DFT results

| compound | space group | functional | remark | highest Γ-point phonon frequency [cm⁻¹] |
|---|---|---|---|---|
| Br1 I2 K2 Li1 | No. 71 | GGA-PBEsol | without LO-TO splitting | 219 |
| Ca2AuCuP2 | P-6m2 | PET-MAD-S 1.6 (machine-learned potential) | without LO-TO splitting | 286 |